At the DFT-r2SCAN level, interstitial H in amorphous InGaZnO4 of low density (5.53 g/cm³) (168-atom sample no. 7, Fermi level at the conduction band minimum, against ½H2) (remark: a learned potential made the glass; not checked against measurements; includes a lasting rearrangement of the glass) shows an E_form at the most stable site (OH beside 2 trapped e⁻, q = -1) of -0.28 eV.